Calculated properties

ωB97M-V/SMD//B3LYP-D4 with no outer waters predicts that Ag(NO3)(OH)⁻ (aq) (linear, singlet, ligand bound by 1 O; ligand, in any protonation state: nitrate) has a HOMO energy of -9.249 eV, a LUMO energy (may be a diffuse state) of 0.683 eV, a continuum solvation energy of -229.8 kJ/mol and a dipole moment (about the center of mass) of 3.98 D.
ωB97M-V/SMD//B3LYP-D4 with no outer waters predicts that aqueous [Mo(C2O4)(OH)2(H2O)2] (distorted octahedral, triplet, ligand bound by 2 carboxyl O; ligand, in any protonation state: oxalate) has a HOMO energy of -8.892 eV, a LUMO energy (may be a diffuse state) of -0.217 eV, a continuum solvation energy of -279.8 kJ/mol and a dipole moment of 24.96 D.